Calculated properties

An O vacancy (charge 0; 3.4 Å into the amorphous SiO2 from the interface; nearest its centre are Si at 1.2 Å, Si at 1.2 Å and O at 2.3 Å) in a stack of SiO2 on Si(110) was studied in PBEsol on HSE06 geometries (remark: atoms' shifts narrowly missed their lab check; one small model of the interface), where its average initial-state Si 2p BE shift due to the defect for 2 atoms 1.2 Å from its center equals -0.11 eV, its initial-state ΔBE(O 1s) due to the defect (single atom, lower ΔBE of 2 site types 2.3 Å from defect center) equals 0.03 eV, its defect-induced O 1s core-level binding energy shift (initial-state approximation, mean of 2 atoms at 2.3 Å from the defect centre, higher-valued of 2 groups there) equals 0.11 eV, its change in O 1s binding energy on introducing the defect (initial-state model, 2-atom average for the lower-valued of 2 kinds of site 2.4 Å from the defect centre) equals 0.05 eV, its defect-induced O 1s BE shift without final-state effects (one atom 2.4 Å from the defect center, higher signed value of the 2 site types there) equals 0.09 eV and its average initial-state Si 2p BE shift due to the defect for 2 atoms 3.4 Å from its center equals -0.04 eV.
Within PBEsol on HSE06 geometries, a Si dangling bond (backed by three Si) (charge 0; spin moment 1 μB; 0.7 Å into the Si from the Si/SiO2 interface at the channel's lower face; nearest its centre are Si at 0.0 Å, Si at 2.3 Å and Si at 2.3 Å) in a stack of Al-doped HfO₂/SiO₂ dielectric stack on the (001) surface of silicon (remark: atoms' shifts narrowly missed their lab check; one small model of the interface) is found to have a defect-induced Si 2p BE shift in the initial-state approximation (one atom, 0.0 Å from the defect center) of 0.32 eV, an average initial-state Si 2p BE shift due to the defect for 2 atoms 2.3 Å from its center of 0.08 eV, a defect-induced Si 2p BE shift in the initial-state approximation (one atom, 2.4 Å from the defect center) of 0.04 eV, a defect-induced O 1s BE shift in the initial-state approximation (one atom, 3.3 Å from the defect center) of -0.01 eV, an average initial-state Si 2p BE shift due to the defect for 2 atoms 3.4 Å from its center of 0.04 eV and an average initial-state O 1s BE shift due to the defect for 3 atoms 3.6 Å from its center of 0.01 eV.
Within PBEsol on HSE06 geometries, a Si dangling bond (backed by three C) (charge -1; 0.5 Å into the 4H-SiC from the interface at the Si face (0001) of 4H-SiC; nearest its centre are Si at 0.0 Å, C at 2.0 Å and C at 2.0 Å) in a stack of nitrided SiO2 on the polar faces of 4H-SiC (remark: atoms' shifts narrowly missed their lab check; one small model of the interface) is found to have a defect-induced Si 2p BE shift in the initial-state approximation (one atom, 0.0 Å from the defect center) of -1.56 eV, an average initial-state C 1s BE shift due to the defect for 3 atoms 2.0 Å from its center of -0.76 eV, an average initial-state Si 2p BE shift due to the defect for 6 atoms 3.1 Å from its center of -0.53 eV, a defect-induced N 1s BE shift in the initial-state approximation (one atom, 3.2 Å from the defect center) of -0.47 eV, a defect-induced Si 2p BE shift in the initial-state approximation (one atom, 3.2 Å from the defect center) of -0.58 eV and an average initial-state Si 2p BE shift due to the defect for 2 atoms 3.3 Å from its center of -0.57 eV.